4H-SiC, complex formed by a substitutional F impurity at the C site and an interstitial O atom, 4H polytype, charge 0, spin 1/2, on the quasi-cubic site of C, about Cs symmetry, nucleus: Si with 4 C at 1.88 to 1.89 Å, 2.91 Å from the atom with the most spin, mean of 2 alike by DD-PBE0 on HSE06 geometries (remark: probably depends on the cell's size) → net spin on the atom (in its Voronoi cell) 0.003 electrons